Sn₃Ge₃Se₃STe₂ (Cm, no. 8) | PBEsol | transverse speed of sound in a polycrystal 2.066 km/s | elastic Debye temperature 232.5 K
Ba2Zn4Al2SiGe (Amm2) | PET-OMat-S (machine-learned potential) | transverse speed of sound in a polycrystal 2.485 km/s | elastic Debye temperature 291.1 K
YLu₃Ni₄Sb₄ (P4̄3m, no. 215) | PET-OMat-S (machine-learned potential) | transverse speed of sound in a polycrystal 2.676 km/s | elastic Debye temperature 321.1 K
B₃PAsSb (P3m1, no. 156) | PBEsol | transverse speed of sound in a polycrystal 4.770 km/s | elastic Debye temperature 643.1 K
Sr2V2O7 (C2/m) | PBEsol | transverse speed of sound in a polycrystal 2.555 km/s | elastic Debye temperature 337.2 K
Li4Al4SiGe3 (P-43m) | PBEsol | transverse speed of sound in a polycrystal 4.127 km/s | elastic Debye temperature 521.5 K
Mo₂Co₃Ag (P6̄m2, no. 187) | PBEsol | transverse speed of sound in a polycrystal 2.588 km/s | elastic Debye temperature 368.4 K
CrFe2Ir9 (P-3m1) | MACE-MPA-0 (machine-learned potential) | transverse speed of sound in a polycrystal 3.317 km/s | elastic Debye temperature 453.9 K
Zn₂CdHg₃O₆ (P1, no. 1) | PBEsol | transverse speed of sound in a polycrystal 1.194 km/s | elastic Debye temperature 164.0 K
Sr3CaN4H2 (P1) | PET-OMat-S (machine-learned potential) | transverse speed of sound in a polycrystal 2.599 km/s | elastic Debye temperature 332.3 K
Ta2W3Mn (R-3m) | PBEsol | transverse speed of sound in a polycrystal 2.235 km/s | elastic Debye temperature 297.3 K
InGa₂P₂As (I4̄m2, no. 119) | PBEsol | transverse speed of sound in a polycrystal 2.944 km/s | elastic Debye temperature 344.5 K
Mg₃HfTi₂Ir₃Ga₃ (Imm2, no. 44) | PBEsol | transverse speed of sound in a polycrystal 2.378 km/s | elastic Debye temperature 320.9 K
HfZr₃Ir₄As₄ (P4̄3m, no. 215) | BEEF-vdW | transverse speed of sound in a polycrystal 2.298 km/s | elastic Debye temperature 285.1 K
TiCo₄Cu₃ (I4/mmm, no. 139) | r2SCAN (remark: doubtful) | transverse speed of sound in a polycrystal 2.957 km/s | elastic Debye temperature 433.5 K
Cd6Te5Se (Cm) | bond-order (force field) | transverse speed of sound in a polycrystal 1.703 km/s | elastic Debye temperature 177.0 K
Zr₄NbV₃W₄ (P2/m, no. 10) | PET-OMAD-S (machine-learned potential) | transverse speed of sound in a polycrystal 1.961 km/s | elastic Debye temperature 254.1 K
Sr₂Co₆Al₃Ga (P6̄m2, no. 187) | SevenNet-0 (machine-learned potential) | transverse speed of sound in a polycrystal 3.020 km/s | elastic Debye temperature 398.1 K
Li₅InF₈ (I4̄m2, no. 119) | r2SCAN | transverse speed of sound in a polycrystal 3.163 km/s | elastic Debye temperature 498.2 K
OsSi₄As₄ (P1, no. 1) | PBEsol | transverse speed of sound in a polycrystal 3.559 km/s | elastic Debye temperature 442.5 K
Ag₄SiGeSe₂S₄ (Cm, no. 8) | SevenNet-l3i5 (machine-learned potential) | transverse speed of sound in a polycrystal 1.590 km/s | elastic Debye temperature 185.6 K
Li₄CuNCl₂ (Immm, no. 71) | PBEsol | transverse speed of sound in a polycrystal 3.095 km/s | elastic Debye temperature 412.6 K
AlTlBiAsTe4 (P2/m) | PBEsol | transverse speed of sound in a polycrystal 1.872 km/s | elastic Debye temperature 200.7 K
Cs₂Li₂SnO₄ (C2/m, no. 12) | PBEsol | transverse speed of sound in a polycrystal 2.464 km/s | elastic Debye temperature 332.9 K